DFT results

## ZrC [Fm-3m], one B atom captured by the Zr monovacancy
RPBE on rescaled r2SCAN geometries results
remark: not checked against measurements; the lone vacancy reconstructs, with host C displaced off the lattice sites
base-10 logarithm of the number of vacancies per host atom needed to bind half of the boron atoms at 100 °C: -48.5
base-10 logarithm of the number of vacancies per host atom needed to bind half of the boron atoms at 400 °C: -27.1
base-10 logarithm of the number of vacancies per host atom needed to bind half of the boron atoms at 800 °C: -17.1